Computed values

Task: estimate the r²SCAN+rVV10 result for PbBaO₂ (space group Cc).
Answer: total magnetic moment per atom 0.00 μ_B/atom

Task: estimate the r2SCAN meta-GGA result for EuKCs₂F₆ (space group Fm3̄m).
Answer: total magnetic moment per atom 0.60 μ_B/atom